formula & symmetry & method & volume [Å³/atom] \\
\hline
CuInSiGeO$_{6}$ & R3 & HSE06 & 9 \\
CdGa$_{4}$Sb$_{4}$S & R3m & PBEsol & 28 \\
Mg$_{3}$CdZn$_{2}$S$_{6}$ & P3m1 & PET-MAD-S 1.6+D3(BJ) (machine-learned potential) & 22 \\
Ca$_{4}$PdZn & P4/mmm & PBEsol & 28 \\